DFT results

Task: estimate the DFT (LDA) result for ScSbS3 (C2/m).
Answer: formation energy from the elements -1.17 eV atom⁻¹

Q: What does WC give for InAgCu2 (P-3m1)?
A: The formation energy from the elements is 0.19 eV atom⁻¹.

Q: What does PET-MAD-S 1.6 (machine-learned potential) give for rock-salt GeC (#225) (remark: doubtful: it includes the strain energy of another functional's geometry)?
A: The formation energy from the elements is 1.26 eV atom⁻¹.

Q: What does PET-OMAD-S (machine-learned potential) give for C₅Si₉ (#160)?
A: The formation energy from the elements is 0.42 eV atom⁻¹.

Task: estimate the LAK result for 18R-ZnS (remark: doubtful: it includes the strain energy of another functional's geometry).
Answer: formation energy from the elements -1.10 eV atom⁻¹
Measurements on ZnS (sphalerite, F-43m) find a formation enthalpy of -1.051 eV/atom (298 K).

Task: estimate the DFT-PBEsol result for a sheet of NbWSe4.
Answer: formation energy from the elements -0.70 eV atom⁻¹

Task: estimate the DFT-PBE result for SiGe (#194).
Answer: formation energy from the elements 0.35 eV atom⁻¹

Task: estimate the DFT-PBEsol result for PtCoGeSi (#31).
Answer: formation energy from the elements -0.54 eV atom⁻¹

Task: estimate the DFT-PBE result for ScB₃N₄ (#215).
Answer: formation energy from the elements -0.60 eV atom⁻¹

Task: estimate the DFT (LDA) result for PbZrCl₆ (#51) (remark: doubtful: it includes the strain energy of another functional's geometry).
Answer: formation energy from the elements -1.44 eV atom⁻¹

Task: estimate the DFT-PBEsol result for MgSnV₂O₈ (#38) (remark: doubtful: it includes the strain energy of another functional's geometry).
Answer: formation energy from the elements -2.03 eV atom⁻¹

Task: estimate the DFT (LDA) result for TaWCN (#25) (remark: doubtful: it includes the strain energy of another functional's geometry).
Answer: formation energy from the elements -0.77 eV atom⁻¹